DFT results

S substituting for Ni at the (110) twin boundary in MnP-type NiSi, one solute atom per 0.68 nm²
functional: RPBE
remark: not checked against measurements
segregation energy at the most stable site, relative to a substitutional site in bulk NiSi (negative = favorable segregation): -0.50 eV